According to PET-OMat-S (machine-learned potential), Ti4NiGe3 (I4/mcm) has a bulk modulus of 139 GPa.
At the r2SCAN meta-GGA level, As4 B1 Cs6 Ga1 (C2, #5) shows a bulk modulus of 13 GPa.
According to PET-MAD-S 1.6 (machine-learned potential), Au1 Ba1 Ga2 (Cmcm, #63) has a bulk modulus of 54 GPa.
According to GGA-PBEsol, Ag2 Cu3 Pd6 (R-3m, #166) has a bulk modulus of 176 GPa.
According to GGA-PBEsol, Y2SiS (I41/amd) has a bulk modulus of 82 GPa.
According to PBE0, titanite-type CaAlSiO₄F has a bulk modulus of 137 GPa.
According to r2SCAN meta-GGA, hexagonal LaCl₃ has a bulk modulus of 36 GPa. Experiment gives LaCl3 (P63/m) a bulk modulus of 30.1 GPa.
According to HSE06 hybrid DFT, La3AgAu (Cmcm) has a bulk modulus of 32 GPa.